MnGe2 [I4/mcm], zinc replacing manganese (Zn_Mn), site fraction 1/8 by PBEsol+DMFT (remark: doubtful: the result may owe much to the strain of another method's geometry) => largest long-lived d-shell local moment in the paramagnetic state 2.782 μB, max. instantaneous d moment 3.142 μB